At the r2SCAN level, Hf3WN6 (Ia-3) shows a density of 10.94 g/cm³, an energy above competing phases of 36 meV/atom and a cohesive energy of 7.02 eV/atom.

At the r2SCAN level, Ba2Al2Te5 (C2/c) shows a density of 4.66 g/cm³, an energy above competing phases of 53 meV/atom and a cohesive energy of 3.77 eV/atom.

According to r2SCAN, SrLaAl (Cmcm) has a density of 3.61 g/cm³, an energy above competing phases of 63 meV/atom, a cohesive energy of 3.35 eV/atom and a states at Fermi level of 0.92 per eV per atom.

At the r2SCAN level, Ti2Fe3IrSi2 (Pn-3m) shows a density of 8.70 g/cm³, an energy above competing phases of 99 meV/atom, a cohesive energy of 5.54 eV/atom and a states at Fermi level of 0.33 per eV per atom.